DFT results

Within r2SCAN, a (11-20)-oriented surface of hexagonal NaSe (space group P63/mmc, hexagonal) (7.0 Å film) is found to have a γ_surf of 0.4 J/m2.

Within PBEsol, a (110)-oriented surface of tetragonal Mg4Ag5Zn (space group P4/mmm, tetragonal) (4.6 Å film) is found to have a γ_surf of 0.9 J/m2.

Within PBEsol, a (110)-oriented surface of tetragonal KIn2ClBr2 (space group I4/mmm, tetragonal) (6.4 Å film) is found to have a γ_surf of 0.1 J/m2.

A (101)-oriented surface of tetragonal Mg2Sc2Co (space group I4/mmm, tetragonal) (12.3 Å film) was studied in PBEsol, where its γ_surf equals 1.3 J/m2.

A (11-20)-oriented surface of rhombohedral PbCdSTe (space group R3m, rhombohedral) (8.4 Å film) was studied in AM05 (remark: doubtful: it includes the strain energy of another functional's geometry), where its γ_surf equals 0.3 J/m2.

A (001)-oriented surface of monoclinic InAlSe2 (space group C2/c, monoclinic) (9.8 Å film) was studied in BLYP (remark: doubtful: it includes the strain energy of another functional's geometry), where its γ_surf equals 0.3 J/m2.

Within HSE06, a (010)-oriented surface of monoclinic Sc5ZrSb6 (space group C2/m, monoclinic) (18.4 Å film) (remark: doubtful: it includes the strain energy of another functional's geometry) is found to have a γ_surf of 1.1 J/m2.

A (10-10)-oriented surface of trigonal Ga6SbAs5 (space group P31m, trigonal) (6.1 Å film) was studied in PET-MAD-S 1.6 (machine-learned potential), where its γ_surf equals 0.6 J/m2.

Within r2SCAN, a (010)-oriented surface of monoclinic K2PbSn2Se4 (space group C2/m, monoclinic) (4.2 Å film) is found to have a γ_surf of 0.2 J/m2.

The (100) surface of Co4PtNi8 (space group C2/m) (11.7 Å film) was studied in EAM (force field), where its γ_surf equals 2.3 J/m2.

A (110)-oriented surface of half-Heusler ScNiBi (10.9 Å film) was studied in LDA (remark: doubtful: it includes the strain energy of another functional's geometry), where its γ_surf equals 1.5 J/m2.

Within r²SCAN+D4, the (100) surface of AgCu9 (space group C2/m) (8.1 Å film) (remark: doubtful: it includes the strain energy of another functional's geometry) is found to have a γ_surf of 2.1 J/m2.

A (11-20)-oriented surface of trigonal HfTiNbN3 (space group P3m1, trigonal) (4.6 Å film) was studied in BLYP (remark: doubtful: it includes the strain energy of another functional's geometry), where its γ_surf equals 2.2 J/m2.

A (10-11)-oriented surface of rhombohedral Fe3GaAl (space group R-3m, rhombohedral) (16.7 Å film) was studied in PET-OMat-S (machine-learned potential), where its γ_surf equals 1.7 J/m2.

Within MACE-MPA-0 (machine-learned potential), a (10-10)-oriented surface of hexagonal CePtIn (space group P-62m, hexagonal) (13.0 Å film) is found to have a γ_surf of 1.1 J/m2.

Within PBEsol, a (010)-oriented surface of wurtzite-derived BeSiN2 (8.6 Å film) is found to have a γ_surf of 2.6 J/m2.

A (110)-oriented surface of tetragonal TaPd2Cu (space group P4/mmm, tetragonal) (10.0 Å film) was studied in PBEsol, where its γ_surf equals 2.2 J/m2.

A (110)-oriented surface of tetragonal Co2Pt (space group I4/mmm, tetragonal) (9.3 Å film) was studied in HSE06 (remark: doubtful: it includes the strain energy of another functional's geometry), where its γ_surf equals 1.6 J/m2.

Within PET-OMat-S (machine-learned potential), a (10-10)-oriented surface of hexagonal Be2Ru (space group P63/mmc, hexagonal) (11.2 Å film) is found to have a γ_surf of 2.8 J/m2.

Within r²SCAN+D3(BJ)+SOC, a (101)-oriented surface of tetragonal Ag4Sn (space group I4/m, tetragonal) (7.1 Å film) (remark: doubtful: it includes the strain energy of another functional's geometry) is found to have a γ_surf of 1.2 J/m2.

Within HSE06, the (010) surface of Ga4AlP4Sb (space group Cm) (5.9 Å film) is found to have a γ_surf of 0.8 J/m2.

The (100) surface of Li2TlAsS4 (space group I-42m) (16.5 Å film) was studied in HSE12+SOC (remark: doubtful: it includes the strain energy of another functional's geometry), where its γ_surf equals 0.2 J/m2.

Within HSE06, a (110)-oriented surface of tetragonal SrCaO2 (space group P4/mmm, tetragonal) (7.4 Å film) is found to have a γ_surf of 0.6 J/m2.

A (010)-oriented surface of monoclinic PtAgO2 (space group C2/m, monoclinic) (7.7 Å film) was studied in r²SCAN+rVV10, where its γ_surf equals 2.1 J/m2.

The (110) surface of Sr5N2S2 (space group C2/m) (13.4 Å film) was studied in PET-OMat-S+D3(BJ) (machine-learned potential), where its γ_surf equals 0.8 J/m2.

Within HSE06, a (100)-oriented surface of monoclinic KBiO2 (space group C2/c, monoclinic) (15.9 Å film) is found to have a γ_surf of 0.4 J/m2.

Within r2SCAN, a (001)-oriented surface of orthorhombic AgCu3 (space group Imma, orthorhombic) (14.7 Å film) is found to have a γ_surf of 1.1 J/m2.

A (111)-oriented surface of cubic CuSn2 (space group Fm-3m, cubic) (11.1 Å film) was studied in HSEsol (remark: doubtful: it includes the strain energy of another functional's geometry), where its γ_surf equals 0.6 J/m2.

A (110)-oriented surface of monoclinic SrBiF5 (space group C2/c, monoclinic) (8.4 Å film) was studied in vdW-DF3-opt2 (remark: doubtful: it includes the strain energy of another functional's geometry), where its γ_surf equals 0.5 J/m2.

Within PBEsol, a (11-20)-oriented surface of trigonal SrCaZn2Si2 (space group P-3m1, trigonal) (10.5 Å film) is found to have a γ_surf of 1.1 J/m2.

Within AM05, a (110)-oriented surface of rutile MgF2 (space group P42/mnm, tetragonal) (13.1 Å film) is found to have a γ_surf of 0.7 J/m2.

Within SOGGA, a (100)-oriented surface of orthorhombic Ba2AuSe (space group Pmmn, orthorhombic) (9.1 Å film) (remark: doubtful: it includes the strain energy of another functional's geometry) is found to have a γ_surf of 0.6 J/m2.